DFT results

Crystal; Space group; Case; Functional; Remark; Result
BiBa2KO5; No. 71; P at the O position (P_O) (next to 1 Bi), 1-in-20 replacement; HSE06; -; "computed widest band gap in the vicinity of the Fermi level 1.609 eV; computed energy gap between occupied and unoccupied states 1.609 eV; total spin moment per cell 1 μ_B; largest local magnetic moment (spin contribution) 0.541 μ_B"
Pt2S2SeTe; No. 10; neutral Se vacancy defect (Vac_Se), 24-site supercell; HSE06; -; density of states within about 0.4 eV of the Fermi energy 0.236 states/eV per atom
ZnGePAs; No. 9; -; r²SCAN; -; bulk modulus K 78 GPa
K2TaSnO6; Fm-3m; neutral K vacancy, 30-atom cell, from the pure elements; r²SCAN; -; formation energy 5.36 eV
PdNb6Ta5; No. 71; -; PBEsol; -; lowest optical phonon frequency at Γ (imaginary shown as negative) 103.1 cm^-1
CuAu3(100) surface; No. 139; t_film = 7.9 Å; PBEsol; -; work function 5.00 eV
Nb3N; Pnma; -; r²SCAN; -; density of states within about 0.4 eV of the Fermi energy 0.475 states/eV per atom
Pt2VS4Te2; No. 12; freestanding sheet, 1-layer; rVV10; doubtful; net magnetization 0.14 μB per atom
SnHf4S7Se3; No. 156; Bi at the Hf position (Bi_Hf) (site 3 of 4), 1-in-12 replacement; r2SCAN+rVV10; -; substitution energy E_sub 5.30 eV
TaNi4P2; P42/mnm; -; r²SCAN; -; "lattice parameter a 6.786 Å; unit-cell parameter c 3.498 Å"
OsSc6Te2; No. 189; Br at the Te position (Br_Te), 1-in-6 replacement; HSE06; doubtful: it includes the strain energy of another functional's geometry; substitution energy E_sub 1.42 eV
InAu4Si(100) surface; No. 2; t_film = 8.9 Å; HSE06; doubtful: the cells may differ in a second way, such as a distortion that only some of them made, so their differences needn't come from the stated change; work function 4.72 eV
La3Zn8GaIn3; P1; far pair; r²SCAN; doubtful: the reference from which the result counts may be unsound; binding energy Eb of the defect pair (negative for attraction) -0.004 eV
ZnAg8Au2(110) surface; No. 12; t_film = 7.8 Å; PBEsol; -; work function 4.35 eV
Ru5Nb2Ti3(110) surface; No. 123; t_film = 6.5 Å; LDA; doubtful: it includes the strain energy of another functional's geometry; surface energy σ 2.89 J/m^2
CoIrRu; No. 107; Au at the Ru position (Au_Ru), 1-in-9 replacement; r2SCAN+rVV10; -; "density of states within about 0.4 eV of the Fermi energy 1.089 states/eV per atom; spin polarisation in the vicinity of the Fermi level -11.44 %; total spin moment per cell 18.44 μ_B; largest local magnetic moment (spin contribution) 1.876 μ_B"
Rb2TeN2; No. 15; neutral Rb vacancy defect (Vac_Rb), 30-site supercell; r2SCAN+rVV10; -; "total spin moment per cell 0.999 μ_B; largest local magnetic moment (spin contribution) 0.203 μ_B"
As2OS2; No. 1; -; HSE06+D3; -; computed band gap 1.98 eV
MnFeGe; P-62m; neutral Ge vacancy (next to 6 Fe and 3 Mn), 27-atom cell, from the pure elements; PBEsol; -; formation energy 2.34 eV
Pt2CaB2C; No. 139; neutral Pt self-interstitial (Pt_i), 30-site supercell; r2SCAN+SOC; -; density of states within about 0.4 eV of the Fermi energy 0.176 states/eV per atom
Co3Fe2Mn(010) surface; No. 65; t_film = 8.0 Å; LDA; doubtful: it includes the strain energy of another functional's geometry; surface energy σ 3.07 J/m^2
AlNiRu2TiSi; No. 107; -; LAK; doubtful: it includes the strain energy of another functional's geometry; ΔEf -0.66 eV per atom
Ir6WNb; No. 187; neutral Ir vacancy defect (Vac_Ir) (site 2 of 2), 24-site supercell; r²SCAN; -; density of states within about 0.4 eV of the Fermi energy 0.457 states/eV per atom
CsK2CdF5; Immm; -; LDA; doubtful: it includes the strain energy of another functional's geometry; ΔEf -2.70 eV per atom
Mo10Ta(100) surface; No. 12; t_film = 16.8 Å; v2-sregTM; doubtful: the cell may not be fully relaxed; work function 3.82 eV
AuRh3Y2; No. 166; Cd at the Au position (Cd_Au), 1-in-4 replacement; r²SCAN; -; density of states within about 0.4 eV of the Fermi energy 0.741 states/eV per atom
Pd8W(110) surface; No. 139; t_film = 11.6 Å; PBEsol; -; surface energy σ 1.76 J/m^2
Ga2Ni5Pt; No. 139; Pb at the Ga position (Pb_Ga), 1-in-8 replacement; PBEsol; -; "lattice parameter a 5.152 Å; unit-cell parameter c 7.245 Å; doped-site bond distance d_avg, averaged over the 12 nearest neighbours 2.657 Å; change in cell volume per atom 2.402 %"
NbTi3Zr2N6; No. 6; neutral Zr on the Ti site (Zr_Ti) (site 2 of 3), relative to the pure elements, supercell of 24 atoms; WC; doubtful: it includes the strain energy of another functional's geometry; formation energy 0.09 eV
Mo2SeTe3; -; neutral Mo on the Se site (Mo_Se) in a sheet, relative to the pure elements, supercell of 36 atoms; LDA; doubtful: it includes the strain energy of another functional's geometry; formation energy 4.76 eV
CoPd3Ni3; Imm2; -; HISS; -; largest local magnetic moment (spin contribution) 2.431 μ_B
Cu2Ge; No. 129; -; HSE06; -; density of states within about 0.4 eV of the Fermi energy 0.269 states/eV per atom